compound  space group  functional  result  experiment
orthorhombic ZnSb  Pbca  r²SCAN  electron effective mass along c 0.15 m_0; me* along b 0.15 m_0; conduction-band effective mass along a 0.18 m_0  electron mass 0.15 m_e (density-of-states), electron mass 0.15 m_e (300 K)
hexagonal Rb3MnH8 (rubidium manganese hydride)  P6_3mc  r²SCAN  electron effective mass in the ab plane 14 m_0; electron effective mass along c 21 m_0  -
CsAg(SeO4)2  C2/m  r²SCAN  me* along b 0.89 m_0; conduction-band effective mass at 7° from the c axis 47 m_0  -
SbPO2Cl6  P21/c  r2SCAN+rVV10  me* along b 1.1 m_0; conduction-band effective mass at 12° from the c axis 3.1 m_0; me* at 12° from the (100) plane normal 6.2 m_0  -
Cu2PdF8  C2/m  r2SCAN+rVV10  effective mass mn* for electrons 16° away from the a axis 3.1 m_0; me* along b 6.5 m_0; electron effective mass at 16° from the normal to the ab plane 14 m_0  -
NaAgCaF4  Imma  r²SCAN  me* along b 0.68 m_0; electron effective mass along c 0.70 m_0; conduction-band effective mass along a 0.71 m_0  -
monoclinic Ba4Sr2La2Co4O15  Cc  r2SCAN+U  me* along b 33 m_0; electron effective mass along [101] 42 m_0  -
LiMg2AlS4  Pmn21  r²SCAN  electron effective mass along c 0.31 m_0; conduction-band effective mass along a 0.32 m_0; me* along b 0.32 m_0  -